Computed values

1. cubic molybdenum in Im-3m, freestanding 1.78-nm-thick (110)-oriented thin film, 8 atomic layers, with 7.1 H atoms/nm² adsorbed in an ordered layer on the top face: PBEsol on rescaled r2SCAN geometries (remark: this method missed its lab check on elements' work functions) average work function of the top and bottom surfaces 4.66 eV
2. Cu(100) + 11.8 I/nm² (adsorbed on the bare surface), 1.01 nm² cell: RPBE//r2SCAN+rVV10 (remark: a rebuilt layer, which a real surface needn't reach; r2SCAN+rVV10 missed its lab check on level shifts) Φ 5.54 eV, modification-induced work function change, ΔΦ 1.20 eV